DFT results

* monoclinic HfO2 (space group P21/c), Ba on Hf's site next to Ta on Hf's site, charge -2, spin 1/2, about C1 symmetry, nucleus: O with 3 Hf at 2.02 to 2.40 Å, 1 O at 2.32 Å and 1 Ta at 2.35 Å, 2.35 Å from the atom with the most spin: HSE principal ¹⁷O hyperfine value (smallest in size) 1.41 MHz, principal ¹⁷O hyperfine value (middle in size) 3.85 MHz, principal ¹⁷O hyperfine value (largest in size) -6.28 MHz, core-polarization part of the isotropic ¹⁷O hyperfine coupling 0.69 MHz
* alpha-alumina, Al vacancy defect adjacent to Ga substituting for Al, charge -2, spin 1/2, about C1 symmetry, nucleus: O with 3 Al at 1.86 to 2.00 Å, with the most spin: HSE principal ¹⁷O hyperfine value (smallest in size) 70.4 MHz, principal ¹⁷O hyperfine value (middle in size) 70.5 MHz, principal ¹⁷O hyperfine value (largest in size) -299 MHz, core-polarization part of the isotropic ¹⁷O hyperfine coupling 103 MHz
* HZO (space group Pc), Sr substituting for Hf adjacent to N substituting for O, polar orthorhombic phase, Hf and Zr in alternate (001) planes, charge +2, spin 1/2, on the O site with 2 Hf and 1 Zr at a mean 2.11 Å, about C1 symmetry, nucleus: O with 1 N at 1.35 Å, 2 Hf at 2.35 Å and 2 Zr at 2.48 to 2.51 Å, 1.35 Å from the atom with the most spin: HSE principal ¹⁷O hyperfine value (smallest in size) 10.9 MHz, principal ¹⁷O hyperfine value (middle in size) 13.0 MHz, principal ¹⁷O hyperfine value (largest in size) -79.7 MHz, core-polarization part of the isotropic ¹⁷O hyperfine coupling 23.7 MHz
* monoclinic gallium oxide, S substituting for O, charge +1, spin 1/2, on the O site with 3 Ga at a mean 1.91 Å, about C1 symmetry, nucleus: O with 4 Ga at 1.89 to 2.12 Å, 2.92 Å from the atom with the most spin: HSE (remark: this charge is never the stable one) principal ¹⁷O hyperfine value (smallest in size) -7.05 MHz, principal ¹⁷O hyperfine value (middle in size) -7.31 MHz, principal ¹⁷O hyperfine value (largest in size) -20.9 MHz, core-polarization part of the isotropic ¹⁷O hyperfine coupling 3.52 MHz
* alpha-quartz silica (space group P3₂21), Cu interstitial adjacent to Hf substituting for Si, charge +2, spin 1/2, about C1 symmetry, nucleus: O with 2 Si at 1.68 Å and 1 Cu at 1.92 Å, 1.92 Å from the atom with the most spin: HSE principal ¹⁷O hyperfine value (smallest in size) -21.3 MHz, principal ¹⁷O hyperfine value (middle in size) -21.4 MHz, principal ¹⁷O hyperfine value (largest in size) -49.2 MHz, core-polarization part of the isotropic ¹⁷O hyperfine coupling 6.36 MHz
* monoclinic zirconia (space group P2₁/c), Sc substituting for Zr adjacent to Al substituting for Zr, charge -1, spin 1/2, about C1 symmetry, nucleus: O with 1 Al at 1.86 Å and 2 Zr at 2.04 to 2.16 Å, 2.66 Å from the atom with the most spin: HSE (remark: this charge is never the stable one) principal ¹⁷O hyperfine value (smallest in size) -1.13 MHz, principal ¹⁷O hyperfine value (middle in size) -1.20 MHz, principal ¹⁷O hyperfine value (largest in size) -17.1 MHz, core-polarization part of the isotropic ¹⁷O hyperfine coupling 4.20 MHz
* bixbyite yttrium oxide, Si substituting for Y adjacent to N substituting for O, charge -1, spin 1/2, on the Y site with 6 O at a mean 2.28 Å, about C1 symmetry, nucleus: O with 1 Si at 1.69 Å and 3 Y at 2.50 to 2.78 Å, 2.62 Å from the atom with the most spin: HSE (remark: this charge is never the stable one) principal ¹⁷O hyperfine value (smallest in size) -31.2 MHz, principal ¹⁷O hyperfine value (middle in size) -31.8 MHz, principal ¹⁷O hyperfine value (largest in size) -37.6 MHz, core-polarization part of the isotropic ¹⁷O hyperfine coupling 0.79 MHz
* magnesium oxide, Ni substituting for Mg, charge +1, spin 1/2, about D4h symmetry, nucleus: O with 1 Ni at 1.95 Å and 5 Mg at 2.11 to 2.31 Å, 1.95 Å from the atom with the most spin, mean of 4 alike: HSE principal ¹⁷O hyperfine value (smallest in size) -2.67 MHz, principal ¹⁷O hyperfine value (middle in size) -11.2 MHz, principal ¹⁷O hyperfine value (largest in size) -11.3 MHz, core-polarization part of the isotropic ¹⁷O hyperfine coupling -3.89 MHz
* anatase titanium dioxide (space group I4₁/amd), Cr substituting for Ti, charge 0, spin 1, about C2v symmetry, nucleus: O with 3 Ti at 1.93 to 1.98 Å, 3.8 Å from the atom with the most spin, mean of 4 alike: HSE principal ¹⁷O hyperfine value (smallest in size) -0.02 MHz, principal ¹⁷O hyperfine value (middle in size) 0.27 MHz, principal ¹⁷O hyperfine value (largest in size) 0.73 MHz, core-polarization part of the isotropic ¹⁷O hyperfine coupling -0.20 MHz
* wurtzite ZnO (space group P63mc), Cu on Zn's site next to a vacancy of O, charge 0, spin 1/2, about Cs symmetry, nucleus: O with 1 Cu at 1.91 Å and 3 Zn at 2.00 Å, 1.91 Å from the atom with the most spin: HSE (remark: this charge is never the stable one) principal ¹⁷O hyperfine value (smallest in size) -23.6 MHz, principal ¹⁷O hyperfine value (middle in size) -23.8 MHz, principal ¹⁷O hyperfine value (largest in size) -80.8 MHz, core-polarization part of the isotropic ¹⁷O hyperfine coupling 15.3 MHz